Task: estimate the DFT-r2SCAN result for C on Si's site next to Sn on Si's site in diamond cubic Si (Fd-3m) (charge 0, C3v symmetry, local vibrational mode: the 2nd highest of 2).
Answer: harmonic wavenumber 555 cm-1, harmonic wavenumber (64-site cell, one k-point) 560 cm-1 and harmonic wavenumber (¹³C in place of ¹²C at the defect's C) 539 cm-1

Q: What does DFT-r2SCAN give for a H–Y defect pair (H<sub>i</sub>–Y<sub>Hf</sub>) in m-hafnium oxide (charge 0, C1 symmetry, local vibrational mode: the highest of 2, mainly a stretch of O-H)?
A: The harmonic wavenumber is 3521 cm-1, the harmonic wavenumber (D in place of the defect's H) is 2559 cm-1 and the harmonic wavenumber (¹⁸O in place of ¹⁶O at an O 0.98 Å from the defect's H) is 3510 cm-1.

Task: estimate the rev-vdW-DF2 result for the band of the rock of NH2 bonded to Hf and Si (2 modes per cell) at the reacting site after the step N-H* + Hf(NEtMe)4 → N-Hf(NEtMe)3* + HNEtMe on α-cristobalite SiO2(101) with 4.9 NH2 per nm² (1.6 nm² cell) (remark: such values missed their lab check in r2SCAN+rVV10; one of several forms of this termination; the product may have lower forms; less sure, as it couples to atoms that were held).
Answer: harmonic wavenumber (intensity-weighted mean) 506 cm-1

Q: What does rev-vdW-DF2 give for the band of the N-H stretch of weakly hydrogen-bonded NH bonded to two Si (one mode per cell) at the reacting site before the step N-H* + SiMe2(NMe2)2 → N-SiMe2(NMe2)* + HNMe2 on β-Si<sub>3</sub>N<sub>4</sub>(0001) functionalized with NH<sub>2</sub> at 6.0/nm² and NH at 6.0/nm² (1.5 nm² cell) (remark: such values missed their lab check in r2SCAN+rVV10)?
A: The harmonic wavenumber is 3261 cm-1.

Q: What does r²SCAN+rVV10 give for the band of the umbrella of CH3 bonded to N (3 modes per cell) at the reacting site after the step Ge-H* + Hf(NEtMe)4 → Ge-Hf(NEtMe)3* + HNEtMe on H-saturated Ge(100)-2×1 (two H per dimer, one on each Ge) (1.3 nm² cell) (remark: the product may have lower forms)?
A: The harmonic wavenumber (intensity-weighted mean) is 1444 cm-1.

Q: What does r²SCAN+rVV10 give for the band of the bend of OH bonded to two Al (the 2nd highest in wavenumber of 6 such; one mode per cell) on a-Al<sub>2</sub>O<sub>3</sub> surface at a coverage of 7.2 OH/nm² (1.1 nm² cell) (remark: such values missed their lab check in r2SCAN+rVV10; one small patch, and a learned potential made the glass)?
A: The harmonic wavenumber is 1078 cm-1 and the harmonic wavenumber with D in place of H is 811 cm-1.

Task: estimate the PBEsol at r²SCAN's lattice result for an interstitial O atom (O<sub>i</sub>) in 4H-silicon carbide (4H polytype, charge 0, Cs symmetry, local vibrational mode: the only one, an asymmetric C-O-Si stretch).
Answer: harmonic wavenumber 1244 cm-1

Q: What does DFT-r2SCAN give for a H–N defect pair (H<sub>i</sub>–N<sub>Te</sub>) in zinc-blende ZnTe (charge 0, C3v symmetry, local vibrational mode: the 4th highest of 5)?
A: The harmonic wavenumber is 375 cm-1, the harmonic wavenumber (D in place of the defect's H) is 365 cm-1 and the harmonic wavenumber (¹⁵N in place of ¹⁴N at the defect's N) is 365 cm-1.

Q: What does DFT-r2SCAN give for a Ga–C defect pair (Ga<sub>i</sub>–C<sub>O</sub>) in beta-gallium oxide (charge +1, at a 3-fold site of O and a 4-fold site of Ga, C1 but nearly Cs symmetry, local vibrational mode: the only one) (remark: its lab check passed, but had no case like this)?
A: The harmonic wavenumber is 936 cm-1 and the harmonic wavenumber (¹³C in place of ¹²C at the defect's C) is 904 cm-1.

Q: What does ωB97X-D3(BJ) give for gaseous SbOF⁺ (doublet, cation of: fluorooxoantimony)?
A: The harmonic wavenumber (mode 1 of 3 in ascending order) is 202 cm-1, the harmonic wavenumber (mode 2 of 3 in ascending order) is 706 cm-1 and the harmonic wavenumber (mode 3 of 3 in ascending order) is 736 cm-1.

Q: What does ωB97X-D3(BJ) give for gaseous MoOS (name: oxosulfidomolybdenum)?
A: The harmonic wavenumber (mode 1 of 3 in ascending order) is 227 cm-1, the harmonic wavenumber (mode 2 of 3 in ascending order) is 580 cm-1 and the harmonic wavenumber (mode 3 of 3 in ascending order) is 1045 cm-1.

Q: What does PBEsol at r²SCAN's lattice give for substitutional N on the Si site (NSi) in zinc-blende Si<sub>0.5</sub>Ge<sub>0.5</sub> (F-43m) (an ordered alloy, charge +1, Td symmetry, local vibrational mode: the only one, 3-fold degenerate)?
A: The harmonic wavenumber (64-site cell, one k-point) is 411 cm-1.

Q: What does DFT-r2SCAN give for a Si–Al defect pair (SiGa–AlGa) in monoclinic IGZO (P2/m) (Ga and Zn ordered in rows, charge +1, C1 but nearly Cs symmetry, local vibrational mode: the 6th highest of 6) (remark: its lab check passed, but had no case like this; may lie within the host's longitudinal optical band)?
A: The harmonic wavenumber is 715 cm-1.

Q: What does rev-vdW-DF2 give for the band of the torsion of CH3 bonded to N (the lower in wavenumber of 2 such; 4 modes per cell) at the reacting site after the step Hf(NMe2)4 → Hf(NMe2)3* + NMe2* on clean (0001) surface of ruthenium (1.0 nm² cell) (remark: such values missed their lab check in r2SCAN+rVV10; the product may have lower forms)?
A: The harmonic wavenumber (intensity-weighted mean) is 324 cm-1.

Q: What does ωB97X-D3(BJ) give for gaseous GaFI2 (name: fluorodiiodogallium)?
A: The harmonic wavenumber (mode 1 of 6 in ascending order) is 66 cm-1, the harmonic wavenumber (mode 2 of 6 in ascending order) is 131 cm-1, the harmonic wavenumber (mode 3 of 6 in ascending order) is 145 cm-1, the harmonic wavenumber (mode 4 of 6 in ascending order) is 220 cm-1, the harmonic wavenumber (mode 5 of 6 in ascending order) is 329 cm-1 and the harmonic wavenumber (mode 6 of 6 in ascending order) is 696 cm-1.

Task: estimate the DFT-r2SCAN result for an interstitial H atom (H<sub>i</sub>) in wurtzite aluminum nitride (P6<sub>3</sub>mc) (charge -1, C3v symmetry, local vibrational mode: the 2nd highest of 2).
Answer: harmonic wavenumber 1384 cm-1 and harmonic wavenumber (D in place of the defect's H) 1012 cm-1